[RPBE-D3//r2SCAN+rVV10] SiH4 on an initially clean TiO2(001) surface, anatase polymorph, coverage 0.78 per nm², reacted: split into SiH3 (on O) and H (on Ti), 1 Si-H bond opened (remark: not checked against measurements; the real surface's reconstruction is left out; other products may be lower): reactive adsorption energy E_ads vs. gas-phase adsorbate (more negative = stronger binding) = -1.06 eV
[PBEsol] otherwise H-terminated Si(001)-2×1, band of the symmetric Si-H stretch of SiH2 bonded to Ge and Si (one mode per cell) at the reacting site after the step Si2H6(g) → Si2H5* + H* (at the two atoms of one dimer (bare Si and bare Ge)), cell area 2.4 nm² (remark: the product may have lower forms): average interatomic distance in the bonds that stretch = 1.503 Å